Computed values

yttrium molybdenum oxide (Y$_6$MoO$_{12}$) in R$\bar{3}$, #148, La-on-Y substitution, x_La = 8.33% by HSE06 -> lattice parameter a 9.770 angstrom, cell length c 9.363 angstrom, doped-site bond distance d$_{avg}$, averaged over the 7 nearest neighbours 2.442 angstrom, lattice volume change on a per-atom basis 1.588 %